Simulation summary

| Compound | Case | Functional | Remark | E_ads (negative for stable adsorption) [eV] |
|---|---|---|---|---|
| TiCl4/a-Al2O3 with 7.2 surface OH groups per nm² | adsorbed as the whole molecule, 0.90 per square nanometre | r2SCAN+rVV10 | not checked against measurements; one small patch, and a learned potential made the glass; the surface is metastable, as it has a lower form | -1.60 |